Calculated properties

According to rev-vdW-DF2, a sheet of MoTe2 has an ionization energy of 5.11 eV.

According to PBE+D3(BJ), a sheet of CdCl2 has an ionization energy of 7.98 eV.

According to DFT (LDA), a sheet of WSTe (two layers, parallel, S over W) (remark: doubtful) has an ionization energy of 3.52 eV.

At the DFT-r2SCAN level, a sheet of ZrSeTe (two layers, parallel, Te over Se) (remark: doubtful: the smearing may have much effect on the result) shows an ionization energy of 5.58 eV.

According to HSEsol, a sheet of MgCl2 (two layers, turned 180°, Cl over Cl) has an ionization energy of 9.23 eV.

At the PBE+D3(BJ) level, a sheet of ScSbSe2Te (remark: doubtful) shows an ionization energy of 4.59 eV.

According to DFT-HSE06, a sheet of MoSe2 (two layers, turned 180°, Se over Mo) has an ionization energy of 5.47 eV.

At the DFT-PBE level, a sheet of WSSe (two layers, turned 180°, S over W) (remark: doubtful) shows an ionization energy of 4.18 eV.

At the PBEsol+D3 level, a sheet of BiSbSe2Te (two layers, parallel, Se over Sb) shows an ionization energy of 5.38 eV.

According to DFT-HSE06, a sheet of InSe (two layers, turned 180°, Se over a hollow) has an ionization energy of 6.01 eV.

According to vdW-DF-cx, a sheet of MoS2 (two layers, parallel, S over S) has an ionization energy of 5.75 eV.

At the PBE+D3 level, a sheet of Ga2TeSe (two layers, parallel, Se over Te) (remark: doubtful) shows an ionization energy of 4.62 eV.

According to rev-vdW-DF2, a sheet of GeC (two layers, turned 180°, C over Ge) has an ionization energy of 5.07 eV.

According to PBE+D3(BJ), a sheet of SnS2 (two layers, turned 180°, S over S) has an ionization energy of 6.75 eV.

At the PBE+D3 level, a sheet of GaInTe2 (remark: doubtful) shows an ionization energy of 5.35 eV.

At the PBE+D3(BJ) level, a sheet of PtSe2 (two layers, parallel, Se over Pt) shows an ionization energy of 5.13 eV.